Crystal, Space group, Case, Functional, Result
WMoTe4, -, "sheet, -1.6% biaxial strain in its plane", r²SCAN, strain energy E_s 6.622 meV atom⁻¹; mean in-plane 2D stress (positive = tensile) -1.867 N/m
ordered Sn0.5Si0.5O2, Cmmm, (001) plane strained biaxially by -1.5%, GGA-PBE, strain energy E_s 6.050 meV atom⁻¹; average in-plane stress (tensile positive) -6.130 GPa